Simulation summary

triclinic AuSi7C8 (space group P1, triclinic), middle impurity pair / AM05 / calculated largest spacing between adjacent energy levels near the Fermi level: 1.594 eV / calculated gap between the highest occupied and lowest unoccupied levels: 0.000 eV